{"formula": "V₂Ba₂Na₃Se₈", "sg": "No. 3", "xc": "DFT-r2SCAN", "calculated VBM–CBM gap [eV]": 0.2}
{"formula": "NbNaSe₂", "sg": "No. 194", "xc": "DFT-r2SCAN", "enthalpy of formation [eV/atom]": -1.2}
{"formula": "Mn₃Rb₂S₄", "sg": "No. 72", "xc": "DFT-PBE", "magnetization M [μB/atom]": 1.7}
{"formula": "RbNaCoO₅P", "sg": "No. 11", "xc": "DFT-r2SCAN", "calculated minimum vertical gap between the valence and conduction bands [eV]": 1.09}